| Formula | Case | Method | Remark | Effective formation energy (against the bulk, stoichiometric crystal at 300 °C) [eV] |
|---|---|---|---|---|
| Ni adatom on Ni/Si-terminated δ-Ni2Si(011) | most stable termination, unreconstructed | PBEsol | not checked against measurements; may depend on the cell's size; may not be converged with the cell's size; this ideal face wouldn't be stable in equilibrium | -0.43 |